Ti2AlN (space group P63/mmc), Sc on Al's site by r2SCAN -> atomic magnetic moment of scandium 0 μ_B, V_rel 6.8 Å³, shortest Sc-Ti interatomic distance 2.87 Å, shortest Sc-Al interatomic distance 2.99 Å